Calculated properties

[DFT (r2SCAN)] sulfur substituting for silicon at the (211) twin boundary in C11b MoSi2, substituting for Si 2.5 Å from the boundary plane, one solute atom per 0.85 nm² (remark: not checked against measurements): segregation energy from substitutional solution in the MoSi2 bulk (negative when the solute is bound) = -0.37 eV
[DFT (r2SCAN)] substitutional S on Mo sites at the MoSi2(110)/TiN(111) interface (tetragonal MoSi2, Ti-terminated TiN), one solute atom per 0.71 nm², matched at 4:9 surface cells, rotated by 0.1°, TiN strained by 0.9% and 0.6% (remark: not checked against measurements; an idealized interface, with no sites tried inside the TiN): solute binding energy at the most stable site relative to a substitutional site in bulk MoSi2, negative if bound = -3.52 eV